Calculations on LaCuP2 (P4/nmm) with DFT-r2SCAN yield an ε″ (interband, 3 eV) of 15 and an ε″ (interband, 5 eV) of 9.1.
With r2SCAN+rVV10, we obtain for EuAg2SiSe4 (I222) an E above hull of 36 meV atom⁻¹, an atomization energy per atom of 3.88 eV per atom and a mass density of 6.13 g/cm3.
With DFT-r2SCAN, we obtain for HfAu3Al (Pm-3m) a C_abs/V of a small sphere in water (400–700 nm) of 24 μm²/μm³ and a C_abs/V of a small sphere in water (700–1350 nm) of 3.9 μm²/μm³.
With DFT-r2SCAN, we obtain for MnPtAuZn (P4mm) a D(EF) with spin-orbit interaction of 0.27 per eV per atom.
With DFT-r2SCAN, we obtain for Rb2KPuF6 (P21/c) a nearest-neighbour Pu–F distance of 2.27 angstrom, a nearest-neighbour K–F distance of 2.61 angstrom and a nearest-neighbour Rb–F distance of 2.78 angstrom.
Calculations on Ce2Ir5B4 (Fmmm) with DFT-r2SCAN yield a per-atom electron population of the occupied B(2p) states of 2.5 and a barycentre of the filled part of the B 2p band referenced to the Fermi energy of -4.96 eV.
With r2SCAN+rVV10, we obtain for Rb2CaEuBi2 (P-4m2) a formation energy from the elements of -0.8 eV per atom.
Calculations on Ru2PdPt8 (C2/m) with DFT-r2SCAN yield a DOS at the Fermi level of 1.24 per eV per atom.
Calculations on Ba3AuSi2 (P21/c) with DFT-r2SCAN yield a DOS at the Fermi level of 0.49 per eV per atom.
With DFT-r2SCAN, we obtain for Hg2P3Br (Pbcn) an average Bader charge of Hg of 0.37 e, an average Bader charge of P of -0.05 e and an average Bader charge of Br of -0.60 e.
With DFT-r2SCAN, we obtain for SrRh2Si (Pmmn) a formation energy from the elements of -0.7 eV per atom.
Calculations on ZrNb2Ga (Cmcm) with DFT-r2SCAN yield an avg. Bader vol. (Zr) of 16.6 Å³, an avg. Bader vol. (Nb) of 17.9 Å³ and an avg. Bader vol. (Ga) of 22.3 Å³.
With DFT-r2SCAN, we obtain for Ba3Pd4Al7 (C2/m) a Ba-5d N(EF) per eV per Ba atom of 0.64, a Pd-4d N(EF) per eV per Pd atom of 0.19 and an Al-3p N(EF) per eV per Al atom of 0.46.
Calculations on NiMn3Sn2(PO4)6 (P1) with r2SCAN+U yield an E above hull of 109 meV atom⁻¹, a mass density of 3.88 g/cm3 and a formation energy per atom including spin-orbit coupling of -2.180 eV per atom.
Calculations on Y3Zn4Sn2 (C2/m) with DFT-r2SCAN yield an avg. Bader vol. (Y) of 16.9 Å³, an avg. Bader vol. (Zn) of 20.4 Å³ and an avg. Bader vol. (Sn) of 32.8 Å³.
With r2SCAN+rVV10, we obtain for NaLiCu2I4 (I-42m) a calculated lowest direct energy gap with spin–orbit effects of 2.22 eV.
Calculations on Mg4In5Al (P4/m) with DFT-r2SCAN yield a bandwidth of hyperbolic dispersion of 0.00 eV and an absorptive part ε2 of the interband dielectric function averaged from 800 to 2500 nm of 61.
With DFT-r2SCAN, we obtain for RhPt3Zn4 (P4/mmm) a real part of the dielectric function at 633 nm of -3.1 and an Im(ε) at 633 nm of 20.
With DFT-r2SCAN, we obtain for LiMgGa4 (P-6m2) a maximum ρλ over the transport axes of 16.5 ×10⁻¹⁶ Ω m².
Calculations on Sr2Mg (P4/mmm) with DFT-r2SCAN yield a free-carrier plasma frequency of 3.41 eV, a Fermi-surface rms average of vF of 4.36 ×10⁵ m/s, a figure of merit ρ0λ of 20.5 ×10⁻¹⁶ Ω m², a minimum unscreened plasma frequency of 3.05 eV, a maximum Drude plasma frequency of 3.58 eV and a figure of merit ρλ along the optimal transport axis of 19.7 ×10⁻¹⁶ Ω m².
Calculations on ScZr2NbO (P4/mmm) with DFT-r2SCAN yield an ε″ (interband, 0.5 eV) of 56, an ε″ (interband, 0.75 eV) of 42, an ε″ (interband, 1 eV) of 38, an ε″ (interband, 1.25 eV) of 34, an ε″ (interband, 1.5 eV) of 31 and an ε″ (interband, 2 eV) of 22.
With DFT-r2SCAN, we obtain for LiGaGeO4 (R-3) a magnitude of the Ga quadrupole coupling constant of 22.0 MHz, a highest nuclear quadrupole resonance frequency of gallium of 12.2 MHz, a Vzz at the Ge nucleus of 7.11 ×10²¹ V/m², an EFG asymmetry parameter η at the Ge site of 0.76, a magnitude of the Ge quadrupole coupling constant of 33.7 MHz and a highest nuclear quadrupole resonance frequency of germanium of 5.34 MHz.
Calculations on CaFe2I8 (C2/m) with r2SCAN+U+rVV10 yield a Vzz at the Ca nucleus of -0.57 ×10²¹ V/m², an EFG asymmetry parameter η at the Ca site of 0.79, a magnitude of the Ca quadrupole coupling constant of 0.562 MHz, a highest nuclear quadrupole resonance frequency of calcium of 0.112 MHz, a Vzz at the Fe nucleus of -3.28 ×10²¹ V/m² and an EFG asymmetry parameter η at the Fe site of 0.34.
Calculations on HgIn4Te3 (P2/c) with r2SCAN+rVV10 yield an elastic constant C46 of 8.5 GPa.